When TaMnPt2 intermetallic (space group Fmmm) is calculated with PBEsol+SOC, the near-Fermi-level density of states (DOS, window half-width ≈ 0.4 eV) is 0.630 states/eV per atom, the largest atomic spin magnetic moment is 2.920 Bohr magnetons and the maximum magnitude of the site-projected orbital moment is 0.023 Bohr magnetons.
We ran DFT (LDA) on VMoSi2Ge2 (space group Cm) and found that its near-Fermi-level density of states (DOS, window half-width ≈ 0.4 eV) is 0.359 states/eV per atom.
We ran DFT-HSE06 on Ti2MoZr6N3 (titanium molybdenum zirconium nitride) (space group C2/m) (-3% axial strain in the [010] direction) and found that its near-Fermi-level density of states (DOS, window half-width ≈ 0.4 eV) is 0.498 states/eV per atom, its E(ε) − E(0) is 6.963 meV/atom and its σ (uniaxial, tension positive) is -4.303 GPa.
When Ba3Se (barium selenide) (space group R-3m) is calculated with DFT-PBEsol, the near-Fermi-level density of states (DOS, window half-width ≈ 0.4 eV) is 1.310 states/eV per atom.
We ran TPSS on ordered Ta1.5Nb0.5VC3 (space group P3m1) and found that its near-Fermi-level density of states (DOS, window half-width ≈ 0.4 eV) is 0.417 states/eV per atom.
We ran DFT (LDA) on Al2InP3 (space group P6322) (-1.2% biaxial strain in the (10-10) plane) and found that its near-Fermi-level density of states (DOS, window half-width ≈ 0.4 eV) is 0.304 states/eV per atom.
We ran DFT-PBEsol on AgCuTl2Se4 (silver copper thallium selenide) (space group I-42m) and found that its near-Fermi-level density of states (DOS, window half-width ≈ 0.4 eV) is 0.219 states/eV per atom, its VRH shear modulus G is 15.21 GPa, its isotropic Young's modulus in the Voigt–Reuss–Hill (VRH) scheme is 41.63 GPa, its stiffness matrix element C11 is 66.19 GPa, its stiffness matrix element C12 is 47.87 GPa and its stiffness matrix element C13 is 46.97 GPa.
We ran r2SCAN+SOC on AlSn3Cu2 (space group Fmm2) and found that its near-Fermi-level density of states (DOS, window half-width ≈ 0.4 eV) is 0.351 states/eV per atom and its formation energy referenced to the I4/mcm phases of Al2Cu and Sn2Cu is 66.74 meV/atom.